Simulation summary

Task: estimate the r2SCAN meta-GGA result for interstitial F adjacent to interstitial H (F$_\text{i}$–H$_\text{i}$) in monoclinic hafnia (P2$_{1}$/c) (net spin 1 μB at charge -1 and 0 μB at charge -2, in a metastable form at charge -2) (remark: one charge is never the lowest (negative U); the pair isn't bound at some charges; one charge would lose its carrier to a band; such values missed their lab check).
Answer: reorganization energy in charge state -1, from the optimized geometry of charge state -2 0.51 eV, Huang–Rhys S of the final charge state -1 after a vertical transition at the geometry of charge state -2 15, energy of the effective phonon mode at charge -1, 1D configuration coordinate for the -1/-2 transition 19 meV and energy of the effective phonon mode at charge -2, 1D configuration coordinate for the -1/-2 transition 19 meV

Q: What does r2SCAN meta-GGA give for Se on O's site in alpha-quartz SiO2 (P3221) (net spin 2 μB at charge +2 and 1 μB at charge +1, in a metastable form at charge +2) (remark: such values missed their lab check)?
A: The reorganization energy in charge state +1, from the optimized geometry of charge state +2 is 1.71 eV.